[r²SCAN] amorphous In-Ga-Zn oxide (In:Ga:Zn = 3:1:1), O atom (bonded to 1 In, 2 Ga and 1 Zn; 3.68 Å from the defect) at an O vacancy with one H 3.6 Å away (charge -1; as H on metal; the missing O was bonded to 2 In and 1 Zn; the metals nearest to the vacant site are In at 1.6 Å, In at 2.1 Å, In at 2.2 Å, Zn at 2.6 Å and Zn at 3.1 Å) (remark: such values missed their lab check; a learned potential made the glass; it may ionize in a larger cell; metals trap two of the electrons, and in HSE06 such forms are almost never as stable as charge +1): ¹⁷O NMR quadrupolar coupling parameter C_Q = -2.50 MHz, η (EFG) = 0.41
[transition-state theory on ωB97M-V//r2SCAN+rVV10] otherwise H-saturated 4H-SiC(11-20), reaction H(g) + CH3* → CH4(g) (abstraction by a radical) at a surface Si atom, H on an adjacent C, 1.07 nm² surface cell (remark: r2SCAN+rVV10 missed its lab check on barriers): log10 of the reaction rate per free site in s⁻¹ from the gas at 1 Torr and 1100 °C = 1.1, log10 of the reaction rate per free site in s⁻¹ from the gas at 1 Torr and 1350 °C = 1.7, log10 of the reaction rate per free site in s⁻¹ from the gas at 1 Torr and 1600 °C = 2.2